DFT results

crystal	symmetry	functional	result
Y2NiRuZn	Imm2	DFT (r2SCAN)	g(EF) 0.65 per eV per atom
As2Se3	R-3m	r2SCAN+rVV10 shifted to the HSE06 gap	computed onset energy in excess of the band gap Eg 0.17 eV; E_onset (direct absorption, α = 10/μm) 1.26 eV; linear absorption coefficient (direct transitions, 589 nm) 71 per μm; ideal solar cell efficiency for a 0.5 μm thick absorber with direct absorption only 24.1 %